Computed values

K2Na2GeO4 in C2/m, #12 was studied in r²SCAN, where its average nearest-neighbor distance at the 6-coordinate Ge site equals 2.030 Å. SrCaGe2TeS3 in Pm, #6 was studied in r²SCAN, where its average nearest-neighbor distance at the 6-coordinate Ge site equals 3.014 Å. Within r2SCAN+rVV10, GeBrI in C2/m, #12 is found to have an average nearest-neighbor distance at the 6-coordinate Ge site of 2.910 Å. Ge3SeTe2 in C2/c, #15 was studied in r²SCAN, where its average nearest-neighbor distance at the 6-coordinate Ge site equals 2.932 Å.